| crystal | functional | remark | result |
|---|---|---|---|
| Ti3Al(0001)/MoSe2(0001) interface | r2SCAN+rVV10 | this method failed a lab check: work of separation | work of separation 1.53 J/m2 |
| P4/mmm MnIr(112) on P2/c Lu2WO6(001) | r2SCAN+rVV10 | this method failed a lab check: work of separation | work of separation 2.04 J/m2 |
| CeO2(110)/Ag(001) interface | r2SCAN+rVV10 | this method failed a lab check: a work of adhesion's change between two substrates | work of separation 0.900 J/m2; work of adhesion (capped at twice the metal surface energy) 0.899 J/m2; contact angle 108 degrees |
| Ni3Sn4(001)/Fe(100) interface | r2SCAN+rVV10 | - | work of separation 3.46 J/m2; shortest nearest-neighbor distance across the interface 2.46 Å; ΔΦ (film relative to the substrate) 0.601 eV |
| B6As(10-11)/RbO(001) interface, coincidence cell 2 | r2SCAN+rVV10 | - | work of separation 0.446 J/m2; shortest nearest-neighbor distance across the interface 3.46 Å; dipole-induced potential shift at the interface 3.65 eV |
| YCuS2(100)/SrTiO3(100) interface | r2SCAN+rVV10 | - | work of separation 1.12 J/m2; shortest nearest-neighbor distance across the interface 2.25 Å; dipole-induced potential shift at the interface 1.78 eV |
| Pt(111)/SrTl(111) interface | r2SCAN+rVV10 | - | work of separation 3.03 J/m2; shortest nearest-neighbor distance across the interface 2.74 Å; ΔΦ (film relative to the substrate) 2.22 eV |
| LaGaO3(110)/TiO2(101) [P42/mnm] interface | r2SCAN+rVV10 | - | work of separation 1.81 J/m2; shortest nearest-neighbor distance across the interface 1.88 Å; dipole-induced potential shift at the interface -1.29 eV |
| Al4C3(0001)/Li2O(111) interface | r2SCAN+rVV10 | - | work of separation 1.59 J/m2; shortest nearest-neighbor distance across the interface 2.06 Å; dipole-induced potential shift at the interface 3.00 eV |
| Al(100)/MgBe2N2(10-11) interface | r2SCAN+rVV10 | this method failed a lab check: work of separation | work of separation 0.638 J/m2 |
| Au(111)/NaO(10-10) interface | r2SCAN+rVV10 | this method failed a lab check: work of separation | work of separation 0.902 J/m2 |
| TaRu(101)/cubic TaN(100) interface | r2SCAN+rVV10 | - | work of separation 4.04 J/m2; shortest nearest-neighbor distance across the interface 2.13 Å; ΔΦ (film relative to the substrate) 1.46 eV |
| In(001)/ThSe(100) interface | r2SCAN+rVV10 | - | work of separation 1.09 J/m2; shortest nearest-neighbor distance across the interface 3.35 Å; ΔΦ (film relative to the substrate) 1.40 eV |
| BeTe(110)/MgS(100) interface | r2SCAN+rVV10 | - | work of separation 0.211 J/m2; shortest nearest-neighbor distance across the interface 2.17 Å; dipole-induced potential shift at the interface 0.764 eV |
| Bi4Ge3O12(110)/In2O3(110) interface | r2SCAN+rVV10 | - | work of separation 1.56 J/m2; shortest nearest-neighbor distance across the interface 1.79 Å; dipole-induced potential shift at the interface 0.287 eV |
| BaNbO3(111)/Nb5Si3(101) interface | r2SCAN+rVV10 | - | work of separation 3.40 J/m2; shortest nearest-neighbor distance across the interface 2.12 Å; ΔΦ (film relative to the substrate) 0.103 eV |
| Cu2ZnSiTe4(001)/BaSnO3(100) interface | r2SCAN+rVV10 | - | work of separation 0.908 J/m2; shortest nearest-neighbor distance across the interface 1.94 Å; dipole-induced potential shift at the interface -0.476 eV |
| P-6m2 MoC(10-10) on Fd-3m ZnGa2O4(110) | r2SCAN+rVV10 | this method failed a lab check: work of separation | work of separation 1.41 J/m2 |
| ZrPtGe(100)/Y4C5(100) interface | r2SCAN+rVV10 | - | work of separation 2.03 J/m2; shortest nearest-neighbor distance across the interface 2.19 Å; ΔΦ (film relative to the substrate) 0.178 eV |
| C2/m Ni3Sn4(100) on P-1 HfZrO4(001) [baddeleyite (001)] | r2SCAN+rVV10 | this method failed a lab check: work of separation | work of separation 0.998 J/m2 |
| ScPt(110)/PtSi(101) interface | r2SCAN+rVV10 | - | work of separation 2.96 J/m2; shortest nearest-neighbor distance across the interface 2.55 Å; ΔΦ (film relative to the substrate) -1.39 eV |
| MgPSe3(0001)/Al4C3(0001) interface | r2SCAN+rVV10 | - | work of separation 0.347 J/m2; shortest nearest-neighbor distance across the interface 3.19 Å; dipole-induced potential shift at the interface 0.0973 eV |
| Al(100)/MnS(100) interface | r2SCAN+rVV10 | this method failed a lab check: work of separation | work of separation 0.614 J/m2 |
| GdScO3(110)/SiS2(100) interface | r2SCAN+rVV10 | - | work of separation 0.475 J/m2; shortest nearest-neighbor distance across the interface 2.79 Å; dipole-induced potential shift at the interface 0.0817 eV |